Simulation summary

Task: estimate the PBE0-D3(BJ) result for gaseous [Ag(NEt2)]2.
Answer: smallest Ag-N interatomic distance, central atom to ligand 2.268 Å, longest silver-nitrogen distance from centre to ligand 2.271 Å, IAO atomic charge at the Ag centre 0.53 e, QTAIM charge on the central Ag 0.45 e and M···M distance (M = central atom) 2.675 Å